{"formula": "Ti3Ta3Sn2", "sg": "R32", "xc": "r²SCAN", "magnitude of the Ti spin magnetic moment with spin-orbit coupling [Bohr magnetons]": 0.38, "total spin magnetic moment with spin-orbit coupling [μB per formula unit]": 1.99}
{"formula": "monoclinic lithium lead protactinium sulfide (Li2Pb3PaS6)", "sg": "C2/m", "xc": "r²SCAN", "magnitude of the Pa spin magnetic moment with spin-orbit coupling [Bohr magnetons]": 0.85, "total spin magnetic moment with spin-orbit coupling [μB per formula unit]": 0.93}
{"formula": "YbCu3Mn4O12", "sg": "Im-3", "xc": "r2SCAN+U", "magnitude of the Yb spin magnetic moment with spin-orbit coupling [Bohr magnetons]": 0.69, "magnitude of the Cu spin magnetic moment with spin-orbit coupling [Bohr magnetons]": 0.64, "magnitude of the Mn spin magnetic moment with spin-orbit coupling [Bohr magnetons]": 2.83, "total spin magnetic moment with spin-orbit coupling [μB per formula unit]": 9.10}
{"formula": "tetragonal Ni-Au compound NiAu", "sg": "P4/nmm", "xc": "r²SCAN", "magnitude of the Ni spin magnetic moment with spin-orbit coupling [Bohr magnetons]": 0.77}
{"formula": "orthorhombic ytterbium uranium telluride (YbUTe4)", "sg": "Imm2", "xc": "r2SCAN+rVV10", "magnitude of the Yb spin magnetic moment with spin-orbit coupling [Bohr magnetons]": 0.29, "magnitude of the U spin magnetic moment with spin-orbit coupling [Bohr magnetons]": 1.95}
{"formula": "Na4PaPu3S8", "sg": "R-3m", "xc": "r²SCAN", "magnitude of the Pa spin magnetic moment with spin-orbit coupling [Bohr magnetons]": 0.95, "magnitude of the Pu spin magnetic moment with spin-orbit coupling [Bohr magnetons]": 4.72, "total spin magnetic moment with spin-orbit coupling [μB per formula unit]": 16.46}
{"formula": "monoclinic Nb-V-W compound Nb8V2W", "sg": "C2/m", "xc": "r²SCAN", "magnitude of the Nb spin magnetic moment with spin-orbit coupling [Bohr magnetons]": 0.09, "magnitude of the V spin magnetic moment with spin-orbit coupling [Bohr magnetons]": 1.45}
{"formula": "Ba2FeWO6", "sg": "Immm", "xc": "r2SCAN+U", "magnitude of the Fe spin magnetic moment with spin-orbit coupling [Bohr magnetons]": 3.50}
{"formula": "monoclinic thallium manganese selenide (Tl3Mn2Se4)", "sg": "C2/c", "xc": "r2SCAN+rVV10", "magnitude of the Mn spin magnetic moment with spin-orbit coupling [Bohr magnetons]": 3.97}
{"formula": "cubic radium manganese neptunium oxide (Ra2MnNpO6)", "sg": "Fm-3m", "xc": "r2SCAN+U", "magnitude of the Mn spin magnetic moment with spin-orbit coupling [Bohr magnetons]": 4.16, "magnitude of the Np spin magnetic moment with spin-orbit coupling [Bohr magnetons]": 1.19, "total spin magnetic moment with spin-orbit coupling [μB per formula unit]": 5.93}
{"formula": "Ti2VCoIr2Al2", "sg": "P-4m2", "xc": "r²SCAN", "magnitude of the V spin magnetic moment with spin-orbit coupling [Bohr magnetons]": 2.10, "magnitude of the Co spin magnetic moment with spin-orbit coupling [Bohr magnetons]": 1.47, "total spin magnetic moment with spin-orbit coupling [μB per formula unit]": 4.01}
{"formula": "tetragonal Pt-Ag compound Pt4Ag", "sg": "I4/mmm", "xc": "r²SCAN", "magnitude of the Pt spin magnetic moment with spin-orbit coupling [Bohr magnetons]": 0.00, "total spin magnetic moment with spin-orbit coupling [μB per formula unit]": 0.00}
{"formula": "Cs2MoI5Br", "sg": "I4mm", "xc": "r2SCAN+U+rVV10", "magnitude of the Mo spin magnetic moment with spin-orbit coupling [Bohr magnetons]": 2.29}
{"formula": "monoclinic Ag3IrCl2F6", "sg": "C2/m", "xc": "r²SCAN", "magnitude of the Ir spin magnetic moment with spin-orbit coupling [Bohr magnetons]": 0.50}
{"formula": "orthorhombic cesium copper americium sulfide (CsCuAmS3)", "sg": "Cmcm", "xc": "r2SCAN+rVV10", "magnitude of the Cu spin magnetic moment with spin-orbit coupling [Bohr magnetons]": 0.21, "magnitude of the Am spin magnetic moment with spin-orbit coupling [Bohr magnetons]": 5.32, "magnitude of the S spin magnetic moment with spin-orbit coupling [Bohr magnetons]": 0.15, "total spin magnetic moment with spin-orbit coupling [μB per formula unit]": 4.86}
{"formula": "orthorhombic Li4CaYb2As2P2", "sg": "Immm", "xc": "r²SCAN", "magnitude of the Yb spin magnetic moment with spin-orbit coupling [Bohr magnetons]": 0.13}
{"formula": "Ra3Re2O9", "sg": "R-3m", "xc": "r²SCAN", "magnitude of the Re spin magnetic moment with spin-orbit coupling [Bohr magnetons]": 0.31, "total spin magnetic moment with spin-orbit coupling [μB per formula unit]": 1.63}
{"formula": "monoclinic rubidium lithium neptunium bromide (RbLiNpBr5)", "sg": "C2/c", "xc": "r2SCAN+U", "magnitude of the Np spin magnetic moment with spin-orbit coupling [Bohr magnetons]": 3.65}
{"formula": "monoclinic Na3Ag2SbO6", "sg": "C2/m", "xc": "r²SCAN", "magnitude of the Ag spin magnetic moment with spin-orbit coupling [Bohr magnetons]": 0.39}
{"formula": "rhombohedral rubidium indium neptunium sulfide (Rb3InNp3S8)", "sg": "R-3m", "xc": "r2SCAN+rVV10", "magnitude of the Np spin magnetic moment with spin-orbit coupling [Bohr magnetons]": 3.27, "total spin magnetic moment with spin-orbit coupling [μB per formula unit]": 10.61}
{"formula": "trigonal potassium manganese tin bromide (K3Mn2SnBr9)", "sg": "P-3m1", "xc": "r2SCAN+U+rVV10", "magnitude of the Mn spin magnetic moment with spin-orbit coupling [Bohr magnetons]": 4.49}
{"formula": "monoclinic potassium lithium neptunium telluride (KLiNpTe3)", "sg": "P21/m", "xc": "r2SCAN+rVV10", "magnitude of the Np spin magnetic moment with spin-orbit coupling [Bohr magnetons]": 3.08}
{"formula": "triclinic K2Pu3O8(TeO3)2", "sg": "P-1", "xc": "r2SCAN+U", "magnitude of the Pu spin magnetic moment with spin-orbit coupling [Bohr magnetons]": 1.55, "total spin magnetic moment with spin-orbit coupling [μB per formula unit]": 5.59}
{"formula": "tetragonal nickel platinum hafnium oxide (NiPtHfO6)", "sg": "P42nm", "xc": "r2SCAN+U", "magnitude of the Ni spin magnetic moment with spin-orbit coupling [Bohr magnetons]": 1.57, "magnitude of the Pt spin magnetic moment with spin-orbit coupling [Bohr magnetons]": 0.36}
{"formula": "Cu2FeSbO6", "sg": "P1", "xc": "r2SCAN+U", "magnitude of the Cu spin magnetic moment with spin-orbit coupling [Bohr magnetons]": 0.65, "magnitude of the Fe spin magnetic moment with spin-orbit coupling [Bohr magnetons]": 3.93}
{"formula": "MoPt6Au", "sg": "P4/mmm", "xc": "r²SCAN", "magnitude of the Mo spin magnetic moment with spin-orbit coupling [Bohr magnetons]": 0.37}
{"formula": "orthorhombic rubidium iron telluride (RbFe2Te3)", "sg": "Cmcm", "xc": "r2SCAN+rVV10", "magnitude of the Fe spin magnetic moment with spin-orbit coupling [Bohr magnetons]": 3.19}
{"formula": "cubic CrSbS", "sg": "P213", "xc": "r²SCAN", "magnitude of the Cr spin magnetic moment with spin-orbit coupling [Bohr magnetons]": 2.92, "total spin magnetic moment with spin-orbit coupling [μB per formula unit]": 3.00}
{"formula": "FrAgUSe3", "sg": "Cmcm", "xc": "r2SCAN+rVV10", "magnitude of the U spin magnetic moment with spin-orbit coupling [Bohr magnetons]": 1.88, "total spin magnetic moment with spin-orbit coupling [μB per formula unit]": 1.89}
{"formula": "trigonal magnesium cobalt tin fluoride (MgCoSnF6)", "sg": "P312", "xc": "r2SCAN+U", "magnitude of the Co spin magnetic moment with spin-orbit coupling [Bohr magnetons]": 2.64}
{"formula": "tetragonal Ni-Pd-Au compound Ni4Pd15Au", "sg": "P4/mmm", "xc": "r²SCAN", "magnitude of the Ni spin magnetic moment with spin-orbit coupling [Bohr magnetons]": 1.17, "total spin magnetic moment with spin-orbit coupling [μB per formula unit]": 8.47}
{"formula": "monoclinic barium nickel uranium sulfide (Ba2Ni2US5)", "sg": "C2/m", "xc": "r²SCAN", "magnitude of the Ni spin magnetic moment with spin-orbit coupling [Bohr magnetons]": 0.75, "magnitude of the U spin magnetic moment with spin-orbit coupling [Bohr magnetons]": 1.68}